DFT results

ZrNbMo$_{2}$Cr$_{4}$C$_{4}$ in I4mm | MS1 | average DOS within approximately ±0.4 eV of the Fermi level: 0.596 states/eV per atom
Mg$_{2}$Pd$_{2}$TeSeO$_{12}$ in C2 | DFT-r2SCAN | formation energy: -1.23 eV/atom